Q: What does rev-vdW-DF2 give for As2Te2S (space group No. 166)?
A: The formation energy per atom is -0.07 eV/atom.

Task: estimate the hybrid DFT (HSE06) result for LaCuS3 (space group No. 4).
Answer: theoretical smallest direct gap 2.31 eV and theoretical band gap including spin-orbit coupling 2.19 eV

Task: estimate the r2SCAN for the defects, against the other code's G0W0 band edges result for CdGe2O5 (space group P-1).
Answer: p-type doping limit above the G0W0 VBM 1.84 eV and depth of the n-type pinning level below the G₀W₀ quasiparticle CBM -0.57 eV

Q: What does hybrid DFT (HSE06) give for Bi2SeS2 (space group No. 62)?
A: The theoretical Eg is 1.89 eV.